Computed values

| Compound | System | Method | Remark | Result |
|---|---|---|---|---|
| SiO2 on (111)-oriented Si | Si atom (bonded to 1 H at 1.50 Å, 1 O at 1.75 Å and 3 Si at 2.35 to 2.54 Å; bonded to the added H; 0.4 Å into the Si from the interface) at interstitial H (charge -1; 0.6 Å into the amorphous SiO2 from the interface) in a stack | r2SCAN ΔSCF on HSE06 geometries | atoms' shifts narrowly missed their lab check; one small model of the interface; the frozen core made Si's shifts 12% too large in test molecules | core-level Si 2p binding-energy shift (relative to the same atom without the defect) -0.88 eV |
| surface-hydroxylated m-HfO2(-111) (2.3 OH_t and 2.3 OH_br per nm²) | Mo atom (in Cl4Mo; bonded to 4 Cl, and to 2 O of the surface) of the adsorbed product of the step O-H* + MoCl5 → O-MoCl4* + HCl, coverage 0.76 per nm² | PBEsol ΔSCF on r2SCAN+rVV10 geometries | not checked against measurements; the product may have lower forms; about the mean of a spin-split line; functionals disagree widely; less sure for a transition metal in a compound | core-level Mo 3d5/2 binding-energy shift (relative to Mo bonded to 6 C in gaseous hexacarbonylmolybdenum) 1.42 eV |
| β-Si3N4(0001) with 6.0 NH2 and 6.0 NH per nm² | reaction N-H* + SiHCl3 → N-SiCl3* + H2 (first ligand exchange), 1.50 nm² cell | rev-vdW-DF2//r2SCAN+rVV10 | not checked against measurements | adsorption energy before reaction (negative if bound) -0.55 eV; reaction energy (from the separated reactants to the separated products) -1.06 eV; reaction energy (from the separated reactants to the adsorbed products, before desorption) -1.14 eV; desorption energy of the gaseous product 0.07 eV |
| Co(0001) (clean surface) | bis(ethylcyclopentadienyl)ruthenium adsorbed on a full inhibitor layer of bis(dimethylamino)dimethylsilane (bound by SiMe2(NMe2)2 → SiC6H17N2* + ½ H2; 0.7 per nm²), 1.47 nm² cell, gas at 10 Pa | transition-state theory on r2SCAN+rVV10 | not checked against measurements; the inhibitors move aside, over an unknown barrier; with estimated vibrations | log10 of the equilibrium fractional coverage by the intact molecule, ignoring reactions (250 °C) -8.0 |
| α-cristobalite SiO2(101) surface with a single-silanol density of 4.9 nm⁻² | reaction O-HfCl3* + HCOOH → O-HfCl2(O2CH)* + HCl (co-reactant's ligand exchange; following O-H* + HfCl4 → O-HfCl3* + HCl; the grafted Hf is bonded to one O and one OH of the surface), 1.63 nm² cell | r2SCAN+rVV10 | - | zero-point correction to the adsorption energy before reaction 0.05 eV; zero-point correction to the reaction energy (from the separated reactants to the separated products) -0.12 eV |
| organosilicate glass (SiCOH) with two methyl groups to three Si (modelled as Si27C18O45H54) | reaction Si-O + HCl → Si-Cl + H-O of one molecule with one Si-O bond, at one 1.62 Å bond picked as typical, with the attacked Si bonded to 4 O, and the leaving O to 2 Si at an angle of 145° to the bond | rev-vdW-DF2 on r2SCAN+rVV10 geometries | not checked against measurements; the glass is a bond-switching model | energy of the molecule beside the bond before it reacts (relative to the free gas and the empty glass) -0.35 eV |
| Σ85 (13 1 0)[001] symmetric tilt grain boundary in bcc W | - | PBEsol + Landauer transport | the same calculation in r2SCAN missed its lab check | specific resistance 0.372 fΩ m²; mean electron reflection probability 26.4 %; Landauer conductance per area 0.7082 ×10¹⁵ S/m² |
| BH2OC(CH3)(CHC(CH3)(O))* → BHOC(CH3)(CHC(CH3)(O))* + H* on Mo(111) | - | harmonic transition-state theory on r2SCAN+rVV10//rev-vdW-DF2 | the same calculation in rev-vdW-DF2 missed its lab check on barriers | log10 of the forward rate constant in s⁻¹ (200 °C) 13.0; log10 of the forward rate constant in s⁻¹ (300 °C) 13.1; log10 of the forward rate constant in s⁻¹ (400 °C) 13.1; log10 of the backward rate constant in s⁻¹ (300 °C, per site at unit coverages) 7.9; log10 of the reaction probability per collision from the gas (300 °C) 0.0 |
| Si22C22O33H66 model of organosilicate glass (SiCOH) with a methyl-to-silicon ratio of 1 | one CO2 molecule, at one cell's bottleneck, centred 0.97 Å from the nearest atom of the undisturbed glass, closest contact O to H 2.51 Å, at the transition state | r2SCAN+rVV10 | the glass is a bond-switching model; a lower path may be missing | harmonic wavenumber of the guest with the glass held still (7th highest mode) 100 cm-1; harmonic wavenumber of the guest with the glass held still (8th highest mode) 80 cm-1 |
| reactant complex of the gas-phase abstraction Pt(CH3)2(cod) + H → Pt(cyclo[CH2CH2CHCHCH2CHCHCH])(CH3)2 + H2 | doublet; cod: 1,5-cyclooctadiene | PW6B95-D3(BJ)//ωB97X-D3(BJ) | not checked against measurements | enthalpy at 298 K relative to the separated reactants -87.4 kJ/mol |
| pristine (100) surface of TiN | reaction MoO2Cl2 → MoO2Cl2* (between the inhibitors) at a full inhibitor layer of butylamine (bound by BuNH2 → C4H10N* + ½ H2; 5.6 per nm²), 1.78 nm² cell, gas at 10 Pa | transition-state theory on r2SCAN+rVV10 | not checked against measurements; from a constrained structure, not a true saddle; the top may be a constrained point on the way into the layer; with estimated vibrations | log10 of the prefactor of the reaction from the adsorbed state in s⁻¹ (400 °C) 12.2; log10 of the rate constant of the reaction from the adsorbed state in s⁻¹ (400 °C) 10.2 |
| rock-salt-structured MgO with Mg-site Sr substitution (2 in 16 f.u.) | one quasi-random cell, stress-free | DFT (LDA) | not checked against measurements | energy relative to 0.875 rock-salt MgO + 0.125 rock-salt SrO 241.1 meV per formula unit |